Calculated properties

r2SCAN gives Ga$_{2}$Mg$_{2}$Sr$_{2}$Ba [R$\bar{3}$m, no. 166] an optical dielectric constant (real part, 633 nm) of -3.9 and an imaginary dielectric function ε$_{2}$(633 nm) of 16.
r2SCAN gives LaCoRuSi2 [I-4m2] an optical dielectric constant (real part, 633 nm) of 3.5 and an imaginary dielectric function ε$_{2}$(633 nm) of 17.
r2SCAN predicts that Al$_{4}$AuPt$_{3}$Sr$_{2}$ [P$\bar{4}$m2, no. 115] has an optical dielectric constant (real part, 633 nm) of -14 and an imaginary dielectric function ε$_{2}$(633 nm) of 13.
r2SCAN gives Fe$_{3}$Ge$_{2}$ [P$\bar{6}$m2, no. 187] an optical dielectric constant (real part, 633 nm) of -0.85 and an imaginary dielectric function ε$_{2}$(633 nm) of 24.
r2SCAN gives Zn$_{2}$Ir$_{3}$Y [P6/mmm, no. 191] an optical dielectric constant (real part, 633 nm) of -12 and an imaginary dielectric function ε$_{2}$(633 nm) of 20.
r2SCAN+rVV10 predicts that Bi$_{9}$La$_{2}$Ca [P4/mmm, no. 123] has an optical dielectric constant (real part, 633 nm) of -18 and an imaginary dielectric function ε$_{2}$(633 nm) of 24.
r2SCAN gives Ag$_{4}$Mg$_{2}$ScLa [R$\bar{3}$m, no. 166] an optical dielectric constant (real part, 633 nm) of -5.2 and an imaginary dielectric function ε$_{2}$(633 nm) of 13.
r2SCAN predicts that AuMgSr [P4/nmm, no. 129] has an optical dielectric constant (real part, 633 nm) of -12 and an imaginary dielectric function ε$_{2}$(633 nm) of 14.
r2SCAN gives Sn$_{2}$In$_{2}$Ag$_{7}$Mg [I4/mmm, no. 139] an optical dielectric constant (real part, 633 nm) of -23 and an imaginary dielectric function ε$_{2}$(633 nm) of 15.
r2SCAN predicts that TiHfMg [Cmcm, no. 63] has an optical dielectric constant (real part, 633 nm) of -4.2 and an imaginary dielectric function ε$_{2}$(633 nm) of 31.
r2SCAN gives La4ScMg3 [P4/mmm] an optical dielectric constant (real part, 633 nm) of -5.7 and an imaginary dielectric function ε$_{2}$(633 nm) of 20.
r2SCAN gives Ga$_{4}$Ni$_{6}$La [P$\bar{6}$m2, no. 187] an optical dielectric constant (real part, 633 nm) of -6.0 and an imaginary dielectric function ε$_{2}$(633 nm) of 19.
r2SCAN predicts that GaZn$_{2}$Rh$_{3}$ [P4/mmm, no. 123] has an optical dielectric constant (real part, 633 nm) of 0.54 and an imaginary dielectric function ε$_{2}$(633 nm) of 15.
r2SCAN gives SrPdCuAs2 [P4/nmm] an optical dielectric constant (real part, 633 nm) of -3.2 and an imaginary dielectric function ε$_{2}$(633 nm) of 5.3.
r2SCAN gives Sc6NiSe2 [P-62m] an optical dielectric constant (real part, 633 nm) of -1.1 and an imaginary dielectric function ε$_{2}$(633 nm) of 15.
r2SCAN gives PdNi$_{2}$Y$_{4}$ [I$\bar{4}$2d, no. 122] an optical dielectric constant (real part, 633 nm) of -5.5 and an imaginary dielectric function ε$_{2}$(633 nm) of 18.